## NiCo3Ge3Si [R3]
optPBE-vdW results
density of electronic states g(E) within roughly 0.2 eV on either side of the Fermi level: 0.432 states/eV per atom

## Ta5Ru [C2/m], -1.5% biaxial strain in the (001) plane, other dimensions held
r2SCAN results
density of electronic states g(E) within roughly 0.2 eV on either side of the Fermi level: 0.659 states/eV per atom
elastic strain energy: 13.16 meV/atom
avg. in-plane stress (+ = tension): -8.261 GPa

## MoAg4 [I4/mmm]
r2SCAN results
density of electronic states g(E) within roughly 0.2 eV on either side of the Fermi level: 0.392 states/eV per atom

## Pd2Cu3Au3 [P2/m]
vdW-DF-cx results
density of electronic states g(E) within roughly 0.2 eV on either side of the Fermi level: 0.423 states/eV per atom

## AgPtAu6 [I4/mmm], +2.25% biaxial strain in the (110) plane, other dimensions held
OFR2 results
remark: doubtful
density of electronic states g(E) within roughly 0.2 eV on either side of the Fermi level: 0.315 states/eV per atom

## FeNi5As [P4/mmm], pressurized to 2.5 GPa
PBEsol results
density of electronic states g(E) within roughly 0.2 eV on either side of the Fermi level: 0.509 states/eV per atom
spin polarisation in the vicinity of the Fermi level: -19.51 %
largest on-site spin moment: 2.982 μB
MAE (positive for easy axis): -0.014 meV/atom
magnetocrystalline anisotropy energy density (positive for an easy axis): -0.197 MJ/m³
orbital moment of the most magnetic element: 0.054 μB

## NbW2 [Fd-3m], on the lattice of ZrW2
PBEsol results
density of electronic states g(E) within roughly 0.2 eV on either side of the Fermi level: 1.187 states/eV per atom
Hill-averaged shear modulus G_H: 68.79 GPa
aggregate Young's modulus Y (VRH): 185.6 GPa
elastic stiffness coefficient c11: 274.4 GPa
elastic stiffness coefficient c12: 170.4 GPa
elastic stiffness coefficient c44: 82.93 GPa

## NbIr3 [P63/mmc]
PBEsol results
density of electronic states g(E) within roughly 0.2 eV on either side of the Fermi level: 0.372 states/eV per atom
Hill-averaged shear modulus G_H: 206.6 GPa
aggregate Young's modulus Y (VRH): 516.9 GPa
elastic stiffness coefficient c11: 636.4 GPa
elastic stiffness coefficient c12: 205.8 GPa
elastic stiffness coefficient c13: 183.2 GPa

## Sr2IrPtGa4 [Amm2]
revTPSS results
density of electronic states g(E) within roughly 0.2 eV on either side of the Fermi level: 0.448 states/eV per atom

## Ag4CaBi2 [C2/m]
r2SCAN results
density of electronic states g(E) within roughly 0.2 eV on either side of the Fermi level: 0.153 states/eV per atom

## TaPtSe4 [P2/m], pressurized to 0.5 GPa
LDA results
density of electronic states g(E) within roughly 0.2 eV on either side of the Fermi level: 0.519 states/eV per atom

## TiZrN2 [P-6m2]
LDA results
density of electronic states g(E) within roughly 0.2 eV on either side of the Fermi level: 0.287 states/eV per atom
average Fermi velocity: 4.184 10⁵ m/s

## Hg7Al [Fm-3m], in the Au7Al lattice
r2SCAN results
remark: doubtful
density of electronic states g(E) within roughly 0.2 eV on either side of the Fermi level: 0.247 states/eV per atom

## V2AlC MAX phase, ε_biax = +0.75% in the (10-10) plane
PBEsol results
density of electronic states g(E) within roughly 0.2 eV on either side of the Fermi level: 0.563 states/eV per atom
elastic strain energy: 1.540 meV/atom
avg. in-plane stress (+ = tension): 2.946 GPa

## Ta2V4FeIr [Pm], uniaxial strain ε = +1% along [010]
r2SCAN results
density of electronic states g(E) within roughly 0.2 eV on either side of the Fermi level: 0.633 states/eV per atom
elastic strain energy: 1.841 meV/atom
uniaxial stress (+ tensile, − compressive): 3.893 GPa

## Ti5Te4 [I4/m], ε_biax = +0.8% in the (100) plane
r2SCAN results
density of electronic states g(E) within roughly 0.2 eV on either side of the Fermi level: 0.733 states/eV per atom
elastic strain energy: 0.463 meV/atom
avg. in-plane stress (+ = tension): 0.626 GPa

## PtPd5As [P4/mmm], +1.5% biaxial strain parallel to (001), zero out-of-plane strain
TM results
density of electronic states g(E) within roughly 0.2 eV on either side of the Fermi level: 0.682 states/eV per atom
elastic strain energy: 8.536 meV/atom
avg. in-plane stress (+ = tension): 5.827 GPa

## Fe2Si [P-3m1], uniaxial strain ε = -0.8% along [0001]
HSE06 results
density of electronic states g(E) within roughly 0.2 eV on either side of the Fermi level: 0.327 states/eV per atom
spin polarisation in the vicinity of the Fermi level: -19.54 %
largest on-site spin moment: 2.964 μB

## AgCu2Cl4 [P-42m], pressurized to 2 GPa
AM05 results
remark: doubtful: the average over energy may be far from the value at the Fermi level itself, and can even change the other way
density of electronic states g(E) within roughly 0.2 eV on either side of the Fermi level: 1.024 states/eV per atom

## RuCu3Al5 [I-4m2], uniaxial strain ε = -2.4% along [100]
PBEsol results
density of electronic states g(E) within roughly 0.2 eV on either side of the Fermi level: 0.465 states/eV per atom
elastic strain energy: 2.426 meV/atom
uniaxial stress (+ tensile, − compressive): -1.799 GPa

## Mn4N [Pm-3m], +3% biaxial strain parallel to (110), zero out-of-plane strain
LDA results
remark: doubtful
density of electronic states g(E) within roughly 0.2 eV on either side of the Fermi level: 1.002 states/eV per atom
spin polarisation in the vicinity of the Fermi level: 57.36 %
largest on-site spin moment: 2.908 μB
MAE (positive for easy axis): -0.008 meV/atom
magnetocrystalline anisotropy energy density (positive for an easy axis): -0.118 MJ/m³
orbital moment of the most magnetic element: 0.022 μB
measured: Mn4N (Pm-3m): magnetic anisotropy constant = 0.088 MJ/m³ (uniaxial Ku, epitaxial (100) film on MgO(001), c/a 0.99, sputtered film); unstrained Mn4N (Pm-3m): ordered moment = 0.9 μB (for Mn, face-centre Mn site, antiparallel to corner Mn)

## Mo3TaC2N2 [R-3m]
r2SCAN results
density of electronic states g(E) within roughly 0.2 eV on either side of the Fermi level: 0.531 states/eV per atom

## Mg4La2PtLi [Amm2]
WC results
density of electronic states g(E) within roughly 0.2 eV on either side of the Fermi level: 0.626 states/eV per atom

## NpFe2Si2 [I4/mmm], +4.5% biaxial strain in the (001) plane
PBEsol results
density of electronic states g(E) within roughly 0.2 eV on either side of the Fermi level: 2.038 states/eV per atom
spin polarisation in the vicinity of the Fermi level: 69.99 %
largest on-site spin moment: 3.183 μB
elastic strain energy: 52.32 meV/atom